Computed values

We ran DFT-r2SCAN on ScCu2Si2 (I4/mmm, #139) and found that its ρ_calc is 5.23 g/cm3, its energy relative to competing phases is -35 meV atom⁻¹, its cohesive energy (E_coh) is 4.76 eV/atom and its Fermi-level density of states is 0.20 per eV per atom.

We ran r²SCAN+rVV10 on a (001)-oriented ZrPSe surface (P4/nmm, #129) and found that its E_vac − EF is 4.49 eV.

When a (001)-oriented ZrGeSb surface (I4/mmm, #139) is calculated with r²SCAN+rVV10, the E_vac − EF is 5.17 eV.

When YVO4 (I41/amd) is calculated with DFT-r2SCAN, the ρ_calc is 4.24 g/cm3, the energy relative to competing phases is -200 meV atom⁻¹ and the cohesive energy (E_coh) is 6.65 eV/atom. As measured, it has a density of 4.22 g/cm³ (298 K).

When YCrB4-type ErAlB4 is calculated with DFT-r2SCAN, the ρ_calc is 6.58 g/cm3, the energy relative to competing phases is -11 meV atom⁻¹ and the Fermi-level density of states is 0.12 per eV per atom.

We ran r²SCAN+rVV10 on Cs2PdI4 (P4/mmm, #123) and found that its volume is 49.0 Å3/atom.

When GaAs, doped with 10^19.4 cm⁻³ Be, grown at 750 °C with anion share 0.5 and 10^−1 bar of hydrogen, annealed at 400 °C is calculated with HSE (33% exact exchange) defect energies in mass action, the log₁₀ of the free-hole density nh in cm⁻³ is 19.40 and the dopant supersaturation is -0.202 eV.

When HfO2: polar orthorhombic HfO2 with 1 N, 1 Ti and 1 H added, and 1 Hf and 2 O removed, in charge state +2, structure f8c099 is calculated with PBEsol, the energy relative to the initial configuration is -0.39 eV.

When GaN: GaN with 1 O added, and 1 Ga and 1 N removed, in charge state −1, structure 6738b8 is calculated with DFT-r2SCAN, the energy relative to the initial configuration is -1.18 eV.

We ran rev-vdW-DF2 on Cu2HfCl6 (P-3, #147) and found that its magnetic moment is 0.00 μB/atom.

When BOF (Pca21) is calculated with r²SCAN+D4, the magnetic moment is 0.00 μB/atom.

When Al2O3: α-Al2O3 with 1 O and 1 H added, in charge state −1, structure 2407b0 is calculated with DFT-r2SCAN, the energy relative to the initial configuration is -1.35 eV.

We ran DFT-r2SCAN on Hf2NbN3 (P-3m1, #164) and found that its ρ_calc is 12.02 g/cm3, its energy relative to competing phases is 84 meV atom⁻¹, its cohesive energy (E_coh) is 7.23 eV/atom and its Fermi-level density of states is 0.32 per eV per atom.

When 29-nm-thick silicon with 3×10¹⁹ phosphorus atoms/cm³ on a wafer with 3×10¹⁷ gallium atoms/cm³ following an anneal of 0.21 s at 1250 °C is calculated with PBEsol, the sheet resistance Rs is 835 Ω/sq and the active surface dopant concentration Ns is 2.94 10¹⁹ cm⁻³.

We ran r²SCAN on the Pt–GaP(110) junction with its 2-plane AlP interlayer terminated by H on the Pt side and found that its n-type Schottky barrier height is 1.59 eV.

When BaLa3Ru2 (P6/mmm) is calculated with DFT-r2SCAN, the calculated band gap is 0.00 eV.